r²SCAN predicts that Zn4Pd2Zr3 [Cccm] has an interband ε2 (0.5 eV) of 48, an interband ε2 (0.75 eV) of 50, an interband ε2 (1 eV) of 52, an interband ε2 (1.25 eV) of 47, an interband ε2 (1.5 eV) of 39 and an interband ε2 (2 eV) of 27.